Calculated properties

[r²SCAN on HSE06 geometries] 4H-SiC [P63mc], Mg on Si's site next to P on C's site, 4H polytype, charge +2, spin 3/2, on the quasi-cubic site of C and the quasi-cubic site of Si, about C3v symmetry, nucleus: C with 4 Si at 1.87 to 1.90 Å, 2.85 Å from the atom with the most spin, mean of 6 alike (remark: in a test radical the isotropic part was over 25% off the all-electron value): isotropic ¹³C hyperfine coupling constant = 5.31 MHz, dipolar part of the ¹³C hyperfine interaction, (A∥ − A_iso)/2 = 2.46 MHz
[HSE06] cubic diamond (carbon), nearest-neighbor Be_C–As_C pair, charge 0, spin 1/2, about C3v symmetry, nucleus: C with 3 C at 1.52 Å and 1 As at 1.80 Å, 1.8 Å from the atom with the most spin, mean of 3 alike: isotropic ¹³C hyperfine coupling constant = 7.24 MHz, dipolar part of the ¹³C hyperfine interaction, (A∥ − A_iso)/2 = 2.82 MHz, local spin population from Voronoi analysis = 0.021 electrons, integrated s spin density inside the atomic PAW sphere = 0.001 electrons, p contribution to the site's PAW-sphere spin magnetisation = 0.010 electrons